Calculated properties

| Compound | Space group | Functional | Result | experiment |
|---|---|---|---|---|
| rhombohedral BaMg4Ag2Zn | No. 166 | r²SCAN | elastic constant (C11) 82.8 GPa; elastic constant (C12) 25.7 GPa; elastic constant (C13) 17.0 GPa; elastic constant (C33) 56.0 GPa; elastic constant (C44) 19.6 GPa; elastic constant (C14) -10.9 GPa | - |
| rhombohedral Ni2FeRhO6 | No. 146 | r²SCAN+U | magnetisation 0.82 T; spin polarisation at Fermi level 100 % | - |
| cubic ZrGe (zirconium monogermanide) | No. 225 | HSE06 | calculated band gap 0.00 eV | ZrGe (Pnma): band gap = 0 eV (metallic, no gap) |
| rhombohedral NaLi3BaB6O12 | No. 148 | r²SCAN | field gradient Vzz (Na) 1.26 ×10²¹ V/m²; field gradient's asymmetry (Na) 0.00; quadrupole coupling size (Na) 3.17 MHz; highest NQR line (Na) 1.58 MHz; field gradient Vzz (Li) 0.23 ×10²¹ V/m²; field gradient's asymmetry (Li) 0.38 | - |
| Na4SrAs2 | R-3m | r²SCAN+rVV10 | nearest neighbours (Na–As) 2.85 Å; nearest neighbours (Sr–As) 3.41 Å | - |
| monoclinic Rh3Pt2Cu | No. 12 | r²SCAN | mean Bader basin volume (Rh) 13.8 Å³; mean Bader basin volume (Pt) 16.3 Å³; mean Bader basin volume (Cu) 10.3 Å³ | - |
| tetragonal Cu2SnTe4 | No. 121 | r²SCAN+rVV10 | absorption of a small sphere in water (400 to 700 nm) 16 μm²/μm³; absorption of a small sphere in water (700 to 1350 nm) 17 μm²/μm³ | - |
| ThRuH6 | R-3m | r²SCAN shifted to the HSE06 gap | onset of direct absorption at 1 per μm 3.62 eV; calculated onset above band gap 0.33 eV; onset of direct absorption at 10 per μm 3.67 eV; direct absorption at 589 nm 0.00 per μm; efficiency of an ideal solar cell 0.5 μm thick by direct absorption 0.7 % | - |
| tetragonal LaYBi | No. 129 | r²SCAN+rVV10 | sizes of spin moments (with spin-orbit coupling, La) 0.16 μB; sizes of spin moments (with spin-orbit coupling, Y) 0.21 μB; net spin moment (with spin-orbit coupling) 0.11 μB per formula unit | - |
| orthorhombic LaIn2Bi3 | No. 65 | r²SCAN+rVV10 | electrons per atom (filled shells, La 5d) 2.3; band centre from the Fermi level (filled shells, La 5d) -2.18 eV; electrons per atom (filled shells, La 4f) 0.2; band centre from the Fermi level (filled shells, La 4f) -1.28 eV; electrons per atom (filled shells, In 5s) 1.6; band centre from the Fermi level (filled shells, In 5s) -4.42 eV | - |
| monoclinic BaMnH2Cl8 | No. 12 | r²SCAN+U+rVV10 shifted to the HSE06 gap | refractive index at 589 nm (at 3° from b) 2.11; refractive index at 589 nm (at 22° from a) 2.19; refractive index at 589 nm (at 35° from c) 2.27 | - |
| monoclinic Na2PuTe3 | No. 12 | r²SCAN+rVV10 | formation energy -1.16 eV per atom | - |
| Sc2Ni9Cu | P4/mmm | r²SCAN | interband ε2 (0.5 eV) 71; interband ε2 (0.75 eV) 50; interband ε2 (1 eV) 35; interband ε2 (1.25 eV) 38; interband ε2 (1.5 eV) 37; interband ε2 (2 eV) 24 | - |
| LaSc4Si4 | P212121 | r²SCAN | nearest neighbours (Si–Si) 2.42 Å; nearest neighbours (Sc–Si) 2.71 Å; nearest neighbours (La–Si) 2.96 Å | - |
| monoclinic Sr2CrO4 | No. 14 | r²SCAN+U | mean spins with what they induce (Cr) 2 μB | - |
| monoclinic Sr2AgAu6Zn | No. 12 | r²SCAN | formation energy -0.47 eV per atom | - |
| monoclinic Mg3Pd7As4 | No. 12 | r²SCAN | unscreened plasma energy of free electrons 3.37 eV; least unscreened plasma energy over polarisations 2.23 eV; lowest plasmon 15.54 eV; plasmonic quality −ε1/ε2 at 633 nm 0.21; sunlight absorbed by an opaque piece 44 %; daylight through a 10 nm film 30 % | - |
| 12R-Cs2NaAlF6 | - | r²SCAN | electron density of states mass 0.48 m_e; effective density of conduction states at 300 K 8.2e+18 per cm³; distance to the next conduction band 1.17 eV; hole density of states mass 27 m_e; effective density of valence states at 300 K 3.5e+21 per cm³; distance to the next valence band 0.03 eV | - |
| orthorhombic LaMg5Sn2 | No. 71 | r²SCAN | absorption of a small sphere in water (400 to 700 nm) 14 μm²/μm³; absorption of a small sphere in water (700 to 1350 nm) 4.4 μm²/μm³ | - |
| VFeCoPt | Pmmm | r²SCAN | net magnetic moment 0.47 μB per atom | - |
| monoclinic CrTi6S12 | No. 12 | r²SCAN | nearest neighbours (Ti–S) 2.38 Å; nearest neighbours (Cr–S) 2.45 Å | - |
| monoclinic Sr3In4Sn2 | No. 12 | r²SCAN | interband ε2 (3 eV) 15; interband ε2 (5 eV) 4.3 | - |
| cubic ZrRuIrIn | No. 216 | HSE06 | calculated band gap with spin-orbit coupling 0.00 eV | - |
| triclinic YPSe2S2 | No. 2 | r²SCAN+rVV10 shifted to the HSE06 gap | calculated onset above band gap 0.17 eV; onset of direct absorption at 10 per μm 3.45 eV; direct absorption at 589 nm 0.00 per μm; efficiency of an ideal solar cell 0.5 μm thick by direct absorption 10.9 % | - |